Task: estimate the HSE06 result for a Sn-on-P substitution (next to 1 B) in Ga2B3P5 in Imm2 (1 out of 15).
Answer: calculated largest spacing between adjacent energy levels near the Fermi level 0.249 eV and calculated E_gap (HOMO-LUMO) 0.000 eV

Q: What does r2SCAN give for neutral antisite Sc on the Ga sublattice (site 2 of 3) in intermetallic Sc6InGa5 in Immm (24-atom simulation cell)?
A: The mean radial shift ⟨Δr⟩ of the defect's first neighbours (negative if inward) is -0.011 Å and the maximum atomic displacement in the host lattice is 0.312 Å.